harmonic transition-state theory on rev-vdW-DF2 predicts that the surface reaction Al(N(CH3)2)3(a) → Al(N(CH3)2)2(a) + N(CH3)2(a) on Al/Ni-terminated NiAl(110) with a preadsorbed CO density of 8.5 nm⁻² (A = 1.64 nm²) (remark: this method missed its lab check on clean surfaces' barriers; the surface itself rearranges; any barrier to entering the layer is left out; may be too fast, as any rise to the separated fragments isn't counted) has a log10 of the reaction probability per collision from the gas (300 °C, if the layer doesn't block it) of -9.4.
harmonic transition-state theory on r²SCAN+rVV10//rev-vdW-DF2 predicts that CoCl2* → CoCl* + Cl* on Co/Si-terminated CoSi(100) with 6.8 preadsorbed CH3 per nm² (A = 1.17 nm²) (remark: the same calculation in rev-vdW-DF2 missed its lab check on clean surfaces' barriers; the barrier may be too high, as the path starts above the reactants' lowest state; the energy of spin polarization is rev-vdW-DF2's; the layer rearranges into a higher form than its reference, and a lower one may exist; the slab's lower magnetic state isn't used) has a log10 of the reaction probability per collision from the gas (300 °C, if the layer doesn't block it) of 0.0.
harmonic transition-state theory on optB88-vdW//rev-vdW-DF2 gives the reaction CH3CH(CH3)OH* → CH3C(CH3)OH* + H* on Rh(111) precovered with 3.0 PF3 per nm² (1.01 nm² cell) (remark: the same calculation in rev-vdW-DF2 missed its lab check on clean surfaces' barriers; any barrier to entering the layer is left out; may be too fast, as any rise to the separated fragments isn't counted) a log10 of the reaction probability per collision from the gas (300 °C, if the layer doesn't block it) of -1.2.
harmonic transition-state theory on RPBE//rev-vdW-DF2 gives the reaction Ru(CH2CHCHCH2)(PhEt)* → Ru(CH2CHCHCH2)* + PhEt* on Ru(10-15) precovered with 5.9 NH per nm² (1.69 nm² cell, PhEt: ethylbenzene) (remark: the barrier may be far too high, as the path may not begin at the reactant's lowest pose; the layer rearranges into a higher form than its reference, and a lower one may exist; the search may have missed a lower arrangement of the layer; may be too fast, as any rise to the separated fragments isn't counted) a log10 of the reaction probability per collision from the gas (300 °C, if the layer doesn't block it) of -12.7.
harmonic transition-state theory on rev-vdW-DF2 predicts that the reaction EtCpH* → (EtCp)* + H* on Si-terminated NiSi2(111) precovered with 13.0 Si per nm² (1.15 nm² cell, EtCpH: 1-ethylcyclopentadiene) (remark: this method missed its lab check on clean surfaces' barriers; the barrier may be too high, as the path starts above the reactants' lowest state; the surface itself rearranges) has a log10 of the reaction probability per collision from the gas (300 °C) of -2.0.
harmonic transition-state theory on RPBE//rev-vdW-DF2 gives the transfer of one chlorine atom from AlCl3* to the surface, leaving AlCl2*, on Al/Co-terminated CoAl(110) with Co preadsorbed at an areal density of 17.6 nm⁻² (A = 0.91 nm²) (remark: may include the slab's own magnetism; no saddle was found on the path; may be too fast, as any rise to the separated fragments isn't counted; further bonds break past the saddle) a log10 of the reaction probability per collision from the gas (300 °C) of 0.0.
harmonic transition-state theory on RPBE//rev-vdW-DF2 predicts that the reaction Ni(CH2CHCH2)(Cp)* → Ni(CH2CHCH)(Cp)* + H* on Ni-terminated δ-Ni2Si(100) (axes b < a < c) precovered with 1.9 CH2CHCH2 per nm² (1.05 nm² cell) (remark: the layer rearranges into a higher form than its reference, and a lower one may exist; may be too fast, as any rise to the separated fragments isn't counted) has a log10 of the reaction probability per collision from the gas (300 °C, if the layer doesn't block it) of -15.6.
harmonic transition-state theory on optB88-vdW//rev-vdW-DF2 predicts that the reaction MoH2(EtCp)2* → MoH(EtCp)2* + H* on Mo(110) precovered with 9.1 H per nm² (1.75 nm² cell) (remark: the same calculation in rev-vdW-DF2 missed its lab check on clean surfaces' barriers; may be too fast, as any rise to the separated fragments isn't counted) has a log10 of the reaction probability per collision from the gas (300 °C, if the layer doesn't block it) of 0.0.
harmonic transition-state theory on optB88-vdW//rev-vdW-DF2 gives the Ir(111) surface step CH3CH2I(a) → CH2CH2I(a) + H(a) (1.9 MeCp/nm² preadsorbed) (A = 1.61 nm²) (remark: the same calculation in rev-vdW-DF2 missed its lab check on clean surfaces' barriers; any barrier to entering the layer is left out; further bonds break past the saddle) a log10 of the reaction probability per collision from the gas (300 °C, if the layer doesn't block it) of 0.0.
harmonic transition-state theory on rev-vdW-DF2 predicts that PtCl2(CO)2* → PtCl(CO)2* + Cl* on Si-terminated PtSi(011) (b < a < c) with 5.7 I nm⁻² preadsorbed (A = 1.58 nm²) (remark: this method missed its lab check on clean surfaces' barriers; the barrier may be far too high, as the top wasn't joined to the reactant; any barrier to entering the layer is left out; no saddle, as the path falls straight to the products; may be too fast, as any rise to the separated fragments isn't counted) has a log10 of the reaction probability per collision from the gas (300 °C, if the layer doesn't block it) of -6.7.
harmonic transition-state theory on RPBE//rev-vdW-DF2 gives the fragmentation of adsorbed TiBr4 into adsorbed TiBr3 and one bromine adatom on the Si-terminated (111) face of C54 TiSi2 precovered with hydrogen at an areal density of 17.6 atoms/nm² (A = 1.36 nm²) (remark: the layer has a lower arrangement that the search missed; the surface itself rearranges; the search may have missed a lower arrangement of the layer; may include a further rebuilding of the surface; may be too fast, as any rise to the separated fragments isn't counted) a log10 of the reaction probability per collision from the gas (300 °C, if the layer doesn't block it) of -18.2.
harmonic transition-state theory on optB88-vdW//rev-vdW-DF2 gives the dissociation of adsorbed SiH3CH3 into adsorbed SiH2CH3 and H on W-covered, Si-terminated tetragonal WSi2(112) (18.5 W nm⁻²) (A = 1.24 nm²) (remark: the same calculation in rev-vdW-DF2 missed its lab check on clean surfaces' barriers; the barrier may be far too high, as the path may not begin at the reactant's lowest pose; the layer is metastable; the barrier may be far too high, as the top wasn't joined to the reactant; no saddle, as the path falls straight to the products) a log10 of the reaction probability per collision from the gas (300 °C) of 0.0.